- Cu2CoSnS4 [I-42m], Pb substituting for Cu, 1 in 8: vdW-DF-cx (remark: doubtful) net spin moment of the cell 0.000 μB, largest spin moment on one atom 1.934 μB
- cubic calcium metasilicate perovskite [Pm-3m], W_Ca defect, substituted fraction x = 1/8: r²SCAN net spin moment of the cell 4 μB, largest spin moment on one atom 2.978 μB
- orthorhombic MgVO3 [Cmcm], Si_Mg defect, substituted fraction x = 1/6: r²SCAN net spin moment of the cell 7.999 μB, largest spin moment on one atom 1.792 μB
- rhombohedral MgZn2WO6 [R3], Al_Zn defect (3-fold site), substituted fraction x = 1/8: PBEsol net spin moment of the cell 0.991 μB, largest spin moment on one atom 0.142 μB